Formula; Symmetry; Functional; Result
Ge4SeS3; Pm; r2SCAN with spin–orbit coupling; "spin splitting of the valence band 32 meV; spin-orbit-induced spin splitting in the conduction band 1 meV"
monoclinic CaBi₂O₅; P2₁/c, #14; r2SCAN with spin–orbit coupling; "spin splitting of the valence band 0.00 meV; spin-splitting parameter α of the valence band 0.00 eV Å; spin-orbit-induced spin splitting in the conduction band 0.00 meV; conduction band spin splitting parameter αc 0.00 eV Å"
monoclinic BiAuS₂; Pm, #6; r2SCAN with spin–orbit coupling; "spin splitting of the valence band 130 meV; spin-orbit-induced spin splitting in the conduction band 700 meV"
LaI2F; R3m; r2SCAN with spin–orbit coupling; "spin splitting of the valence band 0.00 meV; spin-orbit-induced spin splitting in the conduction band 0.00 meV"
monoclinic LiBO₂; -; r2SCAN with spin–orbit coupling; "spin splitting of the valence band 0.00 meV; spin-splitting parameter α of the valence band 0.00 eV Å; spin-orbit-induced spin splitting in the conduction band 0.00 meV; conduction band spin splitting parameter αc 0.00 eV Å"
CsNaIn2I4; P2/m; r2SCAN with spin–orbit coupling; "spin splitting of the valence band 0.00 meV; spin-splitting parameter α of the valence band 0.00 eV Å; spin-orbit-induced spin splitting in the conduction band 0.00 meV; conduction band spin splitting parameter αc 0.00 eV Å"
C26H32N8O6S2; P-1; r2SCAN with spin–orbit coupling; "spin splitting of the valence band 0.00 meV; spin-splitting parameter α of the valence band 0.00 eV Å; spin-orbit-induced spin splitting in the conduction band 0.00 meV; conduction band spin splitting parameter αc 0.00 eV Å"
monoclinic C₁₂H₈Ag₂N₄; C2/c, #15; r2SCAN with spin–orbit coupling; "spin splitting of the valence band 0.00 meV; spin-splitting parameter α of the valence band 0.00 eV Å; spin-orbit-induced spin splitting in the conduction band 0.00 meV; conduction band spin splitting parameter αc 0.00 eV Å"
monoclinic C₆H₆CuIN₂O; P2₁/c, #14; r2SCAN with spin–orbit coupling; "spin splitting of the valence band 0.00 meV; spin-splitting parameter α of the valence band 0.00 eV Å; spin-orbit-induced spin splitting in the conduction band 0.00 meV; conduction band spin splitting parameter αc 0.00 eV Å"
monoclinic Na₂TlInO₄; P2/m, #10; r2SCAN with spin–orbit coupling; "spin splitting of the valence band 0.00 meV; spin-splitting parameter α of the valence band 0.00 eV Å; spin-orbit-induced spin splitting in the conduction band 0.00 meV; conduction band spin splitting parameter αc 0.00 eV Å"
orthorhombic Sr₂SnTe₄; Ama2, #40; r2SCAN with spin–orbit coupling; "spin splitting of the valence band 0.00 meV; spin-splitting parameter α of the valence band 0.15 eV Å; spin-orbit-induced spin splitting in the conduction band 0.00 meV"
trigonal Ba₇AgGa₅Se₁₅; P31c, #159; r2SCAN with spin–orbit coupling; "spin splitting of the valence band 0.00 meV; spin-orbit-induced spin splitting in the conduction band 0.00 meV; conduction band spin splitting parameter αc 0.06 eV Å"
monoclinic CaCN₂; P2₁/c, #14; r2SCAN with spin–orbit coupling; "spin splitting of the valence band 0.00 meV; spin-splitting parameter α of the valence band 0.00 eV Å; spin-orbit-induced spin splitting in the conduction band 0.00 meV; conduction band spin splitting parameter αc 0.00 eV Å"
monoclinic GaTeF; Pm, #6; r2SCAN with spin–orbit coupling; "spin splitting of the valence band 18 meV; spin-splitting parameter α of the valence band 0.56 eV Å; spin-orbit-induced spin splitting in the conduction band 99 meV"
RbK3(NO3)4; R32; r2SCAN with spin–orbit coupling; "spin splitting of the valence band 0.00 meV; spin-orbit-induced spin splitting in the conduction band 0.00 meV"
RbNaCa2Nb4O13; P4/mmm; r2SCAN with spin–orbit coupling; "spin splitting of the valence band 0.00 meV; spin-splitting parameter α of the valence band 0.00 eV Å; spin-orbit-induced spin splitting in the conduction band 0.00 meV; conduction band spin splitting parameter αc 0.00 eV Å"
monoclinic Si₆O₇Cl₁₀; P2₁/m, #11; r2SCAN with spin–orbit coupling; "spin splitting of the valence band 0.00 meV; spin-splitting parameter α of the valence band 0.00 eV Å; spin-orbit-induced spin splitting in the conduction band 0.00 meV; conduction band spin splitting parameter αc 0.00 eV Å"
tetragonal Li₂CaCeF₈; I-4, #82; r2SCAN with spin–orbit coupling; "spin splitting of the valence band 41 meV; spin-orbit-induced spin splitting in the conduction band 8 meV"
monoclinic CaSiO₃; P2₁/c, #14; r2SCAN with spin–orbit coupling; "spin splitting of the valence band 0.00 meV; spin-splitting parameter α of the valence band 0.00 eV Å; spin-orbit-induced spin splitting in the conduction band 0.00 meV; conduction band spin splitting parameter αc 0.00 eV Å"
In₂Te₅(I); -; r2SCAN with spin–orbit coupling; "spin splitting of the valence band 27 meV; spin-splitting parameter α of the valence band 0.64 eV Å; spin-orbit-induced spin splitting in the conduction band 82 meV"
ZnScInTe3; Cmcm; r2SCAN with spin–orbit coupling; "spin splitting of the valence band 0.00 meV; spin-splitting parameter α of the valence band 0.00 eV Å; spin-orbit-induced spin splitting in the conduction band 0.00 meV; conduction band spin splitting parameter αc 0.00 eV Å"
PbGaTaO5; C2/c; r2SCAN with spin–orbit coupling; "spin splitting of the valence band 0.00 meV; spin-splitting parameter α of the valence band 0.00 eV Å; spin-orbit-induced spin splitting in the conduction band 0.00 meV; conduction band spin splitting parameter αc 0.00 eV Å"
cubic perovskite AgNbO₃; -; r2SCAN with spin–orbit coupling; "spin splitting of the valence band 0.00 meV; spin-splitting parameter α of the valence band 0.00 eV Å; spin-orbit-induced spin splitting in the conduction band 0.00 meV; conduction band spin splitting parameter αc 0.00 eV Å"
hexagonal NaSrAs; P-62m, #189; r2SCAN with spin–orbit coupling; "spin splitting of the valence band 0.00 meV; spin-orbit-induced spin splitting in the conduction band 0.00 meV"